compound; space group; case; theory; strain energy [meV atom⁻¹]; avg. in-plane stress (+ = tension) [GPa]
2H-SiC; P63mc; +2% biaxial strain in the (11-20) plane; MEAM (force field); 13.01; 9.782
Ta₃S₂; Aem2, no. 39; -3% isotropic strain within the (100) plane; CHGNet 0.3.0 (machine-learned potential); 9.298; -2.790